Calculations on LuFe4P2 (space group P4_2/mnm, tetragonal) with GGA-PBEsol yield a D_calc of 9.16 g/cc, an energy relative to competing phases of -8 meV atom⁻¹ and a DOS at EF of 0.90 per eV per atom. Calculations on CuGaSnSe4 (space group I-4, tetragonal) with r²SCAN yield a formation enthalpy of -0.5 eV atom⁻¹. Calculations on Sc5BSe4 (space group R-3m) with r²SCAN+rVV10 yield a G-modulus of 50 GPa and a Young's modulus E of 126 GPa. With r²SCAN, we obtain for ZrTi4C5 (space group C2/m) a formation enthalpy of -0.9 eV atom⁻¹. With r²SCAN, we obtain for CaNiIn4 (space group Cmcm) a minimum plasma energy ħω_p over all directions of 4.04 eV, a max. eigenvalue of the ωp tensor of 5.93 eV, an ωp (E ∥ a) of 5.93 eV, a Drude plasma frequency for E ∥ b of 4.04 eV, an ωp (E ∥ c) of 5.00 eV and a square root of the Fermi-surface average of v_F² of 8.12 10⁵ m/s. Calculations on VTe2 (space group C2/m) with r²SCAN+rVV10, from the optical spectrum yield an intraband plasma frequency of 2.95 eV. With r²SCAN, we obtain for Pd5Se4 (space group P2_1/c, monoclinic) a width of the spectral range with hyperbolic behavior of 0.00 eV, a chroma √(a*² + b*²) of 8, a CIELAB lightness of 80, an a* (+ red, − green) of 1, a b* of 8 and a minimum plasma energy over polarizations of 2.52 eV. Calculations on a (100)-oriented surface of CuAl2-type Zr2Ni (spin polarisation off) with r²SCAN yield a surface energy of 2.0 J m⁻². Calculations on Cu5Si2 (space group Cmcm, orthorhombic) with r²SCAN yield a cell volume per atom of 12 Å^3/atom. With r²SCAN, we obtain for Pd5AlSb (space group P4/mmm, tetragonal) a net spin moment of 0.0 Bohr magnetons per atom. With Boltzmann equation in r²SCAN, with Cs's mass set to 39.1, we obtain for CsPt2Se3 (space group R-3m, rhombohedral) (temperature: 300, mass of: Cs, mass: 39.1) an orientation-averaged phonon thermal conductivity at room temperature from the Boltzmann transport equation using r²SCAN and a modified mass for one element of 3.03 W/(m K), a largest eigenvalue of κ_lat (r2SCAN, phonon BTE, T = 300 K, one element's mass altered) of 4.17 W/(m K), a lattice thermal conductivity along the least conductive direction at room temperature (BTE, r2SCAN, one element's atomic mass modified) of 0.76 W/(m K), a ratio of maximum to minimum directional lattice thermal conductivity at room temperature from the Boltzmann transport equation with r2SCAN and an altered atomic mass for one element of 5.51, a mean phonon thermal conductivity of the isotopically pure crystal at room temperature from the Boltzmann transport equation in r2SCAN, with the mass of one element altered of 3.09 W/(m K) and an average frequency-normalised phonon broadening at room temperature from Boltzmann transport in r2SCAN with a modified mass for one element of 1.02 %. Calculations on Fe3CoGa (space group Cm) with r²SCAN yield a maximum local moment m_max of 2.92 Bohr magnetons, a magnetic polarization J of 1.86 T, an absolute spin polarisation at the Fermi level of 25 % and a ferromagnetic stabilization energy relative to the lowest competing magnetic order of 56 meV per magnetic atom. Calculations on Zr4Pd2N (space group Fd-3m, cubic) with r²SCAN, from the Fermi surface yield a mean plasma energy ħω_p of 2.04 eV. Calculations on NbCo2B (space group P21/c) with r²SCAN yield a formation enthalpy of -0.4 eV atom⁻¹. With r²SCAN, we obtain for Sr2GaSbO6 (space group I4/m, tetragonal) a formation enthalpy of -2.5 eV atom⁻¹. With HSE06, on the structure from r²SCAN+U, of the electrons alone, at long wavelengths, we obtain for Mn3Ta2O8 (space group I4_1/a, tetragonal) an optical birefringence of 0.021 and a refractive index of 2.106.